4H-SiC [P63mc], P on C's site next to interstitial O, 4H polytype, charge 0, spin 1/2, on the quasi-cubic site of C, about C1 symmetry, nucleus: C with 4 Si at 1.84 to 1.89 Å, 1.87 Å from the atom with the most spin
functional: HSE06 hybrid DFT
remark: this charge is never the stable one; probably depends on the cell's size; sensitive to the k-mesh; rough, as it's sensitive to the k-mesh
¹³C isotropic hyperfine parameter a_iso: 55.2 MHz
¹³C anisotropic hyperfine parameter b (A∥ = a + 2b): 0.75 MHz

diamond (C), complex of substitutional Ge and substitutional B, charge 0, spin 1/2, about C3v symmetry, nucleus: C with 1 B at 1.54 Å and 3 C at 1.54 Å, 1.54 Å from the atom with the most spin, mean of 3 alike
functional: HSE06 hybrid DFT
¹³C isotropic hyperfine parameter a_iso: 0.57 MHz
¹³C anisotropic hyperfine parameter b (A∥ = a + 2b): 5.08 MHz
Voronoi spin population of the atom: 0.035 electrons
spin-up minus spin-down s occupation in the atom's PAW sphere: 0.001 electrons
p-projected spin magnetization within the atom's PAW sphere: 0.019 electrons